{"formula": "FeGa2Al", "sg": "P42/mnm", "xc": "DFT-r2SCAN", "mass per unit volume [g/cm3]": 5.98, "crystal binding energy relative to isolated atoms [eV atom⁻¹]": 3.60}
{"formula": "Hf3Ta3Bi2", "sg": "R32", "case": "(02-21) surface", "xc": "DFT-r2SCAN", "surface energy σ [J/m²]": 1.39}